crystal	case	functional	remark	result
clean GaN(0001̄) with a 2×2 Ga-adatom reconstruction	neutral O atom on N's site, 1.05 nm² slab cell	rev-vdW-DF2//r2SCAN+rVV10	r2SCAN+rVV10 missed its lab check; the polar slab has an unscreened field; the reference has a trapped carrier, so it depends on that one's depth	segregation energy from the fifth atomic layer to the top atomic layer (a threefold site) (negative if favourable) -1.09 eV
H/GaN(0001)	neutral Mg atom on Ga's site, fractional H surface coverage 0.75, slab supercell with 1.05 nm² surface area per side	rev-vdW-DF2//r2SCAN+rVV10	r2SCAN+rVV10 missed its lab check; the polar slab has an unscreened field	segregation energy from the fifth atomic layer to the top atomic layer (a threefold site) (negative if favourable) -0.32 eV; E_seg (atomic layer 5 → 3, negative if favorable) 0.00 eV